Computed values

Compound	Space group	Case	Theory	Remark	ΔE_sub [eV]
La8PtPd5	I-4	Au substituting for Pd (site 1 of 2), 1 in 10	PET-OMat-S (machine-learned potential)	-	0.08
delafossite CuInO2	-	P_O center, 1 out of 14	MACE-MPA-0 (machine-learned potential)	-	4.00
Cu3Au-type MnNi3	-	Li_Mn center, 1 out of 8	r2SCAN+rVV10	-	1.36
Ag3SbTe4	Pmn21	Hf substituting for Sb, 1 in 4	SevenNet-l3i5 (machine-learned potential)	-	-1.78
LaPdIn4Ga2	P4/mmm	Mg substituting for In, 1 in 16	PET-OMAD-S (machine-learned potential)	-	-0.50
orthorhombic HgO	-	Co_Hg center, 1 out of 16	rVV10	-	-0.16
Fe7B3	P63mc	S substituting for B, 1 in 12	MACE-MPA-0 (machine-learned potential)	-	1.02
Ag2CuSbSe4	I-42m	Mg_Ag center, 1 out of 8	hybrid DFT (HSE06)	doubtful: it includes the strain energy of another functional's geometry	-1.84
CN	Pnnm	As_C center, 1 out of 16	optB88-vdW	doubtful: it includes the strain energy of another functional's geometry	7.25
In4SnSe8	R3m	I substituting for Se (next to 3 In), 1 in 16	DFT (PBEsol)	-	-0.48
Mg2LaZn3	P6/mmm	Hg substituting for Zn, 1 in 18	MACE-MPA-0 (machine-learned potential)	-	-0.11
AlPdPt2	P4/mbm	Ga_Al center, 1 out of 8	DFT (PBEsol)	-	0.82
CoNbRu5Ta	P4/mmm	Fe_Co center, 1 out of 4	PET-OMat-S (machine-learned potential)	-	0.17
Nb5Se4	I4/m	Gd substituting for Nb (12-fold site), 1 in 15	DFT (PBEsol)	-	0.74
Ag7Al	Fm-3m	Tl_Al center, 1 out of 4	MACE-MPA-0 (machine-learned potential)	-	0.40
Ti4Ir7Si6	Im-3m	V substituting for Ti, 1 in 8	hybrid DFT (HSE06)	doubtful: it includes the strain energy of another functional's geometry	0.18
CuGa2Rh4Zn	P4/mmm	Pt_Cu center, 1 out of 4	hybrid DFT (HSE06)	-	0.64
Pt2In3	P-3m1	As substituting for Pt, 1 in 12	DFT (r2SCAN)	doubtful	2.15
GaIn7P6Sb2	Cm	Ge_In center (site 4 of 5), 1 out of 14	hybrid DFT (HSE06)	doubtful: it includes the strain energy of another functional's geometry	1.44
AuAg5	P-62m	Pd substituting for Ag (next to 9 Ag and 3 Au), 1 in 30	vdW-DF-cx	doubtful: it includes the strain energy of another functional's geometry	-0.32
La2GeI2	R-3m	P substituting for Ge, 1 in 7	vdW-DF	doubtful: it includes the strain energy of another functional's geometry	-1.62
As4Se3	R-3m	P_As center (3-fold site), 1 out of 28	rVV10	-	0.23
AsCu3S4	P-43m	P_As center, 1 out of 4	DFT (PBEsol)	-	-0.40
B2FeW2	P4/mbm	Cu_Fe center, 1 out of 6	optB88-vdW	doubtful: it includes the strain energy of another functional's geometry	1.15